{"formula": "rhombohedral MgSr4Se5", "sg": "R-3m", "case": "lattice parameters set to Ca4MgSe5 values", "xc": "HSE06 hybrid DFT", "theoretical band gap [eV]": 2.6}
{"formula": "orthorhombic VSi", "sg": "Pnma", "case": "lattice parameters set to TiSi values", "xc": "optB88-vdW", "theoretical band gap [eV]": 0.0}